CH2CHCH2* on Co/Si-terminated CoSi2(110), surface cell area 1.21 nm² / r²SCAN+rVV10//rev-vdW-DF2 (remark: not checked against measurements; the surface itself rearranges; a forced packing, past saturation) / ΔEf per adsorbate at 8.2 nm^-2 vs. CH4(g) and H2(g), mean 3.82 eV
amorphous mixed oxide of indium, gallium and zinc in the atomic proportions 1:3:6, H atom (neighbours Zn at 1.76 Å (which has 4 O), Zn at 1.81 Å (3 O), Zn at 2.11 Å (4 O); nearest O at 2.32 and 2.52 Å) with the most spin in its sphere at interstitial H (charge 0; as H on metal; nearest metals Zn at 1.8 Å, Zn at 1.8 Å, Zn at 2.1 Å, Zn at 2.4 Å and Ga at 3.0 Å) / LAK on r²SCAN geometries (remark: a learned potential made the glass; the structure isn't a minimum in HSE06; this form is never the stable one in HSE06) / s-orbital spin population in the atom's PAW sphere 0.142 electrons
wurtzite AlN with Sc on 8.33% of the cation sites, (0001) film at +2% biaxial strain, one quasi-random Al44Sc4N48 cell / r²SCAN+rVV10 / effective coordination of Al atoms 4.0 / mean bond length of aluminum atoms 1.912 angstrom / effective coordination of Sc atoms 4.0 / mean bond length of scandium atoms 2.079 angstrom / effective coordination of N atoms 3.9 / mean bond length of nitrogen atoms 1.920 angstrom
gaseous ethylenediamine, N atom (bonded to 2 H and C; N-C 1.46 Å), free molecule / HSE06 ΔSCF on r²SCAN+rVV10 geometries / N 1s binding energy (referenced to the vacuum level, calibrated to one measured line) 404.53 eV / XPS chemical shift of N 1s vs. N bonded to 3 H in NH3(g) -0.99 eV
the reaction CH2CHCCH* → CHCHCCH* + H* on Ru(10-15) / RPBE//rev-vdW-DF2 (remark: not checked against measurements) / ΔE_rxn (species adsorbed separately) -0.07 eV
*AlH3Cl → *AlH2Cl + *H over Mo(110) / rev-vdW-DF2 (remark: the program warned about an electronic state; the barrier may be too low, as DFT didn't follow the whole path) / length of the breaking Al-H bond in the transition state 2.50 angstrom / imaginary frequency of the transition state (magnitude, rigid slab) 411 cm⁻¹ / net atomic Bader charges summed over the adsorbate in the transition state -0.83 e / ZPE correction to the forward barrier 0.00 eV
reaction Al(N(CH3)2)(dmap)* → Al(dmap)* + N(CH3)2* on Al/Ni-terminated NiAl(110), dmap: 1-dimethylamino-2-propoxide / r²SCAN+rVV10//rev-vdW-DF2 (remark: this method puts whole depositions too far uphill) / ΔE_rxn (species adsorbed separately) 0.97 eV
dication [In(C6H5O2)(H2O)5]²⁺ in water, octahedral, singlet, ligand bound by 1 phenolic O, protonated at phenolic O; ligand, in any protonation state: catecholate / ωB97M-V/SMD//B3LYP-D4 with 12 explicit outer waters / net IAO charge on the outer-sphere waters 0.65 e
zincblende Ge0.5Si0.5, Sc_{Ge} center / DD-RSH-CAM (remark: this method missed its lab check) / maximum stable charge state 0.00 e / lowest stable defect charge state -1 e
amorphous mixed oxide of indium, gallium and zinc in the atomic proportions 4:1:1, O atom (bonded to 3 In; 3.76 Å from the defect) at interstitial H (charge -1; as H on metal; nearest metals Zn at 1.7 Å, Ga at 1.7 Å, Zn at 2.3 Å, Zn at 2.7 Å and Ga at 3.1 Å) / r2SCAN (remark: not checked against measurements; a learned potential made the glass; usually not the lowest form at this charge; without the cell's charged background, about 0.2 eV higher per unit of positive charge; with the core hole its sign may differ) / initial-state O 1s core-level binding energy shift relative to the O average in the defect-free film 0.35 eV / initial-state chemical shift of the O 1s XPS binding energy from the same atom's defect-free value 0.20 eV
C in #227, Be_{C} center / HSE06 / maximum stable charge state 1 e / lowest stable defect charge state -2 e
an N vacancy near the interface of pseudomorphic Al0.25Ga0.75N on GaN(0001), 3.6 Å into the GaN from interface 2, the N face, (000-1), of GaN against Al0.25Ga0.75N, at a site bonded to 4 Ga / HSE06 (remark: one site in one model) / total spin magnetic moment (q = +2) 1 μ_B / minimum gallium–gallium separation across the vacancy in the +2 charge state 3.51 angstrom / max. Hirshfeld spin per atom (Ga, q = +2) 0.15 μ_B
2H-WSe2 in #194, Fe_{W} center / HSE06 (remark: less sure for a partly filled d or f shell; this method missed its lab check) / charge-state transition level (0/1−) referenced to the VBM 0.65 eV / charge-state transition level (0/1−) under the CBM 0.87 eV / charge-state transition level (1−/2−) referenced to the VBM 1.17 eV / charge-state transition level (1−/2−) under the CBM 0.34 eV
amorphous Ga-Zn oxide (Ga:Zn = 5:1), Ga atom (bonded to 5 O; 2.61 Å from the defect) at an O vacancy holding two H (charge 0; as two H on metals; the missing O was bonded to 2 Ga and 2 Zn; nearest metals Zn at 1.8 Å, Ga at 2.0 Å, Ga at 2.1 Å, Zn at 2.3 Å and Ga at 3.3 Å) / r2SCAN (remark: such values missed their lab check; a learned potential made the glass) / gallium-71 quadrupolar coupling C_Q 23.2 MHz / quadrupolar asymmetry 0.63
low-k organosilicate glass (SiCOH) with a 1:1 CH3:Si ratio (Si22C22O33H66 supercell), reaction Si-CH3 + NH3 → Si-NH2 + CH4 of one molecule with one Si-CH3 bond, at one 1.84 Å bond picked for a low product, with the attacked Si bonded to 3 O and 1 C, and the leaving C to 3 H and 1 Si at angles of 110°, 112° and 112° to the bond, before the molecule comes / r²SCAN+rVV10 (remark: the glass is a bond-switching model) / q_Bader(attacked Si) 3.14 e / AIM charge on the departing carbon atom -0.75 e
amorphous-phase Ga2O3, Ga atom (neighbours O at 1.89, 1.90, 1.94, 1.95 and 1.95 Å; nearest metal Ga at 2.89 Å; 4.93 Å from the defect) at an O vacancy (charge +1; the missing O was bonded to 3 Ga; nearest metals Ga at 1.8 Å, Ga at 1.9 Å, Ga at 2.2 Å, Ga at 3.4 Å and Ga at 3.5 Å) / r2SCAN (remark: a learned potential made the glass; this form is never the stable one in HSE06) / s-orbital spin population in the atom's PAW sphere 0.003 electrons / p contribution to the atom's net spin in its projector augmented-wave (PAW) sphere 0.003 electrons / nd↑ − nd↓ in the atom's PAW sphere 0.001 electrons
PF3* on Ni/Si-terminated NiSi(111), surface cell area 1.16 nm² / r²SCAN+rVV10//rev-vdW-DF2 (remark: not checked against measurements; the surface itself rearranges; at best metastable in rev-vdW-DF2; a forced packing, past saturation) / adsorption energy per adsorbate averaged over the adlayer, 6.0 per square nanometre, negative if bound -0.57 eV
porous OSG (SiCOH) with CH3/Si = 2/3 (Si27C18O45H54 cell), one Ne atom, lowest-energy interstitial site of one cell, centre 2.82 Å from the nearest pristine host atom, shortest contact with the host Ne···H 2.83 Å / r²SCAN+rVV10 (remark: not checked against measurements; the glass is a bond-switching model) / gas insertion energy E_ins (w.r.t. the free gas, negative for binding) -0.14 eV / zero-point correction to the dissolution energy 0.01 eV
Ir in #225, biaxial tension, εxx = εyy, σzz = 0, z ⊥ (111) / r2SCAN (remark: past the first instability in r2SCAN) / in-plane normal stress component parallel to [1-10] at the stress maximum (positive if tensile) 45.2 GPa / normal stress σ acting in the plane at 90° to [1-10], at the highest point of the stress-strain curve (σ > 0 in tension) 45.2 GPa / minimum Ir–Ir distance at maximum stress among atoms that are neighbors in the unstrained crystal 2.72 angstrom / maximum Ir-Ir distance at maximum stress among pairs that are neighbors at zero strain 3.07 angstrom
gaseous FeI3⁻, quintet, anion of: iron triiodide / ωB97X-D3(BJ) / zero-point energy EZP 0.052 eV
SiFI2(ads) → SiFI(ads) + I(ads) on Si-terminated NiSi2(111) / rev-vdW-DF2 (remark: this method missed its lab check) / activation energy from the adsorbed reactant 0.61 eV
Si(100)-2×1 with each dimer capped by one NH2 and one H and all NH2 aligned along one side of the row, etch step (*Si)2(*SiH)Si(NH2) + H2O(g) → (*Si)2(*SiH)Si(OH) + NH3(g) (H2O replacing NH2), 1.18 nm² surface cell / r²SCAN+rVV10 (remark: this method missed its lab check on barriers) / activation energy from the adsorbed state 0.85 eV / transition state energy ETS referenced to the free reactants 0.30 eV / reverse barrier from the adsorbed products 0.93 eV
gas-phase dissociative electron attachment e⁻ + ZnMe(OMe) → Zn(OMe) + CH3⁻ / ωB97M-V//ωB97X-D3(BJ) (remark: not checked against measurements) / minimum energy thermochemically required for the reaction at 0 K 3.20 eV
amorphous mixed oxide of indium, gallium and zinc in the atomic proportions 2:1:1, O atom (bonded to 4 In; 2.96 Å from the defect) at interstitial H (charge +1; as a hydroxyl; nearest metals Zn at 2.3 Å, In at 2.6 Å, In at 2.7 Å, In at 2.9 Å and In at 2.9 Å) / r2SCAN (remark: not checked against measurements; a learned potential made the glass; without the cell's charged background, about 0.2 eV higher per unit of positive charge; with the core hole its sign may differ) / initial-state O 1s core-level binding energy shift relative to the O average in the defect-free film 0.15 eV / initial-state chemical shift of the O 1s XPS binding energy from the same atom's defect-free value 0.08 eV
polar orthorhombic (Pca21) ZrO2 with Ga on 3.12% of the cation sites and F on 1.56% of the anion sites, stress-free, one quasi-random Zr31GaO63F cell, uniform polarization reversal through the tetragonal structure / r²SCAN+rVV10 (remark: this method missed its lab check; real films switch at far lower fields) / homogeneous-switching coercive field from the path's steepest slope, forward 9.0 MV/cm / intrinsic switching field from the maximum slope of the energy path, backward 7.7 MV/cm
silanol-terminated SiO2 (α-cristobalite, (101) face) with 4.9 single ≡Si–OH sites per nm², C atom (in C8H21HfN2O; bonded to 3 H and C; one of 4 alike) of the adsorbed product of the step O-Hf(NEt2)3* + H2O → O-Hf(NEt2)2(OH)* + HNEt2 (earlier: Hf(NEt2)4 binds at O-H and loses NEt2 as HNEt2), θ = 0.61 nm⁻² / HSE06 ΔSCF on r²SCAN+rVV10 geometries (remark: its lab check passed, but had no case like this; the product may have lower forms) / binding energy Eb of the carbon 1s level with respect to the vacuum level of the surface without adsorbates (calibrated to one measured line) 289.96 eV
gaseous PtMe2, name: dimethylplatinum / ωB97X-D3(BJ) / Hirshfeld atomic charge of Pt 0.19 e / stockholder (Hirshfeld) charge on each methyl ligand -0.10 e
the reaction Al(CH3CH(CH2)CH3)Cl* → Al(CH3CH(CH2)CH3)* + Cl* on Al-terminated γ-TiAl(110) / harmonic transition-state theory on optB88-vdW//rev-vdW-DF2 (remark: the same calculation in rev-vdW-DF2 missed its lab check on barriers) / log10 of the forward rate constant in s⁻¹ at 200 °C 10.8 / log10 of the forward rate constant in s⁻¹ at 300 °C 11.1 / log10 of the forward rate constant in s⁻¹ at 400 °C 11.3 / log10 of the reverse rate constant in s⁻¹ at 300 °C, per site at unit coverages 12.2
Mg-doped polar orthorhombic ZrO2 (Pca2₁) with Mg on 3.12% of cation sites and charge-compensating vacancies on 1.56% of O sites, (111) thin film under +2% epitaxial strain, equal biaxial, one Zr31MgO63 SQS supercell, single-domain, Cartesian 1 along the longest lattice vector of the polar cell, 3 along +P with fluorite as the zero of polarization / PBEsol (remark: not checked against measurements) / elastic stiffness C44 66 GPa / elastic stiffness C55 53 GPa / elastic stiffness C66 89 GPa
Ni + Pb system (two neutral atoms in free space), zero of energy at infinitely separated atoms, lowest electronic state obtained / scalar-relativistic r²SCAN (remark: not checked against measurements) / interatomic potential at 0.35 Å 8089.5 eV / interatomic potential at 0.4 Å 5538.1 eV / interatomic potential at 0.45 Å 3918.7 eV / interatomic potential at 0.5 Å 2824.2 eV / interatomic potential at 0.6 Å 1494.8 eV / interatomic potential at 0.7 Å 832.1 eV
amorphous Al2O3 with 7.2 OH/nm², dichlorobis(cyclopentadienyl)hafnium adsorbed, A = 1.11 nm², P = 10 Pa / transition-state theory on rev-vdW-DF2//r²SCAN+rVV10 (remark: not checked against measurements; one patch of a glass that a learned potential made; the slab has a lower form) / log10(equilibrium coverage) of the molecularly adsorbed species at 250 °C, as a fraction of sites and with reactions neglected -4.0
TiC in Fm-3m, slip by 1/2[1-10] on (111) / r2SCAN (remark: not checked against measurements) / γus (normal relaxation only) 3825 mJ/m² / normalized displacement at the GSFE curve maximum, with atoms relaxed only normal to the fault plane 0.5 / theoretical shear strength from the maximum slope of the γ-surface slip path, with relaxation only perpendicular to the slip plane 39.74 GPa